DFT results

Crystal, Space group, System, Method, Remark, Orientationally averaged effective hole mass (harmonic average) [m_e]
YSc2In2N5, Immm, ε_biax = -1% in the (100) plane, DFT (PBEsol), doubtful, 0.413